According to r2SCAN+rVV10 with HSE06 band edges, tin dioxide (100) on a zirconium(IV) nitride (101) substrate has a valence band step from Zr3N4 to SnO2 of -2.29 eV and a conduction band step from Zr3N4 to SnO2 of -1.39 eV.
At the r2SCAN+rVV10 with HSE06 band edges level, a vertical MoxW1−xS2 (x = 0.25)/tungsten diselenide heterostructure of monolayers shows a conduction band step from WSe2 to Mo0.25W0.75S2 of -0.401 eV.
At the r2SCAN+rVV10 with HSE06 band edges level, a vertical WSeTe/PtSeTe heterostructure of monolayers shows a conduction band step from PtSeTe to WSeTe of 0.432 eV.
According to r2SCAN+rVV10 with HSE06 band edges, a zirconium nitride (100)/zinc oxide (10-10) stack (remark: this method failed a lab check: a barrier's change between two metals on one substrate) has an n-type barrier height of -0.15 eV and a p-type barrier height of 2.67 eV.
According to r2SCAN+rVV10, titanium digermanide (111) on top of lanthanum fluorosulfide (001) (remark: this method failed a lab check: work of separation) has an ideal work of separation of 0.51 J/m².
At the r2SCAN+rVV10 with HSE06 band edges level, a Ta2GaC(0001)/RbHoO2(0001) stack (remark: this method failed a lab check: a barrier's change between two metals on one substrate; 4f levels left out) shows an n-type barrier height of 4.33 eV and a p-type barrier height of 0.73 eV.
According to r2SCAN+rVV10 with HSE06 band edges, BaMg2As2(0001) on an antimony trisulfide (100) substrate has a valence band step from Sb2S3 to BaMg2As2 of 0.91 eV and a conduction band step from Sb2S3 to BaMg2As2 of 0.70 eV.
According to r2SCAN+rVV10, ZrIr3(110) on top of Nb5Se4(100) has an ideal work of separation of 2.58 J/m², a minimum atom–atom distance between film and substrate of 2.42 angstrom and a work function of ZrIr3 minus that of Nb5Se4 of 0.67 eV.
At the hybrid DFT (HSE06) level, Ga in place of Si at the interface of ZrSi(001) on Si(111) (1.95×10¹⁴ per cm²) (remark: an idealized interface; the same calculation in r2SCAN failed its lab check) shows an electron Schottky barrier height of 0.76 eV and a hole Schottky barrier height of 0.39 eV.
At the r2SCAN+rVV10 with HSE06 band edges level, Mo0.25W0.75S2 on HfSe2 shows a conduction band step from HfSe2 to Mo0.25W0.75S2 of 0.819 eV.
According to r2SCAN+rVV10, the osmium(0001)/platinum silicide (111) interface (remark: this method failed its lab check) has an ideal work of separation of 3.45 J/m², a metal–substrate work of adhesion Wa (not exceeding 2σ_metal) of 3.45 J/m² and a contact angle (CA) of 93 °.
According to r2SCAN+rVV10, iridium oxide (101) on top of titanium dioxide (101) (P42/mnm) (remark: this method failed a lab check: work of separation) has an ideal work of separation of 3.59 J/m².
According to r2SCAN+rVV10, Ta(110) on AlF3(01−12) (rhombohedral trifluoride structure) (remark: this method failed a lab check: a work of adhesion's change between two substrates) has an ideal work of separation of 1.00 J/m², a metal–substrate work of adhesion Wa (not exceeding 2σ_metal) of 1.00 J/m² and a contact angle (CA) of 130 °.
According to r2SCAN+rVV10 with HSE06 band edges, a Co2MnSi(110)/SiC2N4(110) stack (remark: this method failed a lab check: a barrier's change between two metals on one substrate) has an n-type barrier height of 2.57 eV and a p-type barrier height of 2.99 eV.
According to r2SCAN+rVV10 with HSE06 band edges, Pd(111) on SrSnO3(001) (orthorhombic perovskite structure) has an n-type barrier height of 0.75 eV.
According to r2SCAN+rVV10, HfPdSn(110) on top of cubic gallium nitride (110) has an ideal work of separation of 2.66 J/m², a minimum atom–atom distance between film and substrate of 2.06 angstrom and an interface dipole of -0.20 eV.